DFT results

Si$_3$B$_4$O$_{12}$ [P1] by r2SCAN+rVV10 → change of the mean refractive index with pressure 21.12 10⁻³ per GPa, largest acousto-optic figure of merit for longitudinal sound 14.53 10⁻¹⁵ s³/kg, largest Brillouin figure n⁷p²/ρv 217 10⁻⁹ m² s/kg
SrMgH4 [Cmc21] by r2SCAN+rVV10 → change of the mean refractive index with pressure 10.33 10⁻³ per GPa, largest stress-optic coefficient 8.06 per TPa, largest acousto-optic figure of merit for longitudinal sound 6.60 10⁻¹⁵ s³/kg, largest Brillouin figure n⁷p²/ρv 326.6 10⁻⁹ m² s/kg
NaGeNbO$_5$ [Cc] by r2SCAN+rVV10 → change of the mean refractive index with pressure 6.65 10⁻³ per GPa, largest stress-optic coefficient 13.54 per TPa, largest acousto-optic figure of merit for longitudinal sound 26.38 10⁻¹⁵ s³/kg, largest Brillouin figure n⁷p²/ρv 697 10⁻⁹ m² s/kg
YAsO$_3$ [P2$_1$/c] by r2SCAN+rVV10 → change of the mean refractive index with pressure 4.95 10⁻³ per GPa, largest stress-optic coefficient 7.65 per TPa, largest acousto-optic figure of merit for longitudinal sound 3.49 10⁻¹⁵ s³/kg, largest Brillouin figure n⁷p²/ρv 255 10⁻⁹ m² s/kg
CuZnAuI$_4$ [I-4] by r2SCAN+rVV10 → change of the mean refractive index with pressure 33.06 10⁻³ per GPa, largest stress-optic coefficient 105.9 per TPa, largest acousto-optic figure of merit for longitudinal sound 135.47 10⁻¹⁵ s³/kg, largest Brillouin figure n⁷p²/ρv 1829.6 10⁻⁹ m² s/kg
Cs2TlAs3P4 [Cc] by r2SCAN+rVV10 → change of the mean refractive index with pressure 153.14 10⁻³ per GPa, largest stress-optic coefficient 183.6 per TPa, largest acousto-optic figure of merit for longitudinal sound 832.05 10⁻¹⁵ s³/kg, largest Brillouin figure n⁷p²/ρv 5413.7 10⁻⁹ m² s/kg
stibiocolumbite (NbSbO$_4$) by r²SCAN → change of the mean refractive index with pressure 18.24 10⁻³ per GPa, largest stress-optic coefficient 26.16 per TPa, largest acousto-optic figure of merit for longitudinal sound 50.93 10⁻¹⁵ s³/kg, largest Brillouin figure n⁷p²/ρv 2112.8 10⁻⁹ m² s/kg
AlSbAs$_2$ [Pnma] by r2SCAN+rVV10 → change of the mean refractive index with pressure 58.65 10⁻³ per GPa, largest stress-optic coefficient 125.76 per TPa, largest acousto-optic figure of merit for longitudinal sound 954.00 10⁻¹⁵ s³/kg, largest Brillouin figure n⁷p²/ρv 50704.7 10⁻⁹ m² s/kg
RbBiO$_2$ [C2/c] by r2SCAN+rVV10 → change of the mean refractive index with pressure 29.28 10⁻³ per GPa, largest stress-optic coefficient 42.1 per TPa, largest acousto-optic figure of merit for longitudinal sound 58.53 10⁻¹⁵ s³/kg, largest Brillouin figure n⁷p²/ρv 478.9 10⁻⁹ m² s/kg
NaInCl$_2$ [Cm] by r2SCAN+rVV10 → change of the mean refractive index with pressure 55.68 10⁻³ per GPa, largest stress-optic coefficient 89.65 per TPa, largest acousto-optic figure of merit for longitudinal sound 163.43 10⁻¹⁵ s³/kg, largest Brillouin figure n⁷p²/ρv 940 10⁻⁹ m² s/kg
rhombohedral barium titanium oxide [R3m] by r2SCAN+rVV10 → change of the mean refractive index with pressure 13.26 10⁻³ per GPa, largest stress-optic coefficient 79.93 per TPa, largest acousto-optic figure of merit for longitudinal sound 31.06 10⁻¹⁵ s³/kg, largest Brillouin figure n⁷p²/ρv 1279 10⁻⁹ m² s/kg
magnesium tetraphosphide [P4$_1$2$_1$2] by r2SCAN+rVV10 → change of the mean refractive index with pressure 18.24 10⁻³ per GPa, largest stress-optic coefficient 8.91 per TPa, largest acousto-optic figure of merit for longitudinal sound 12.33 10⁻¹⁵ s³/kg, largest Brillouin figure n⁷p²/ρv 1614 10⁻⁹ m² s/kg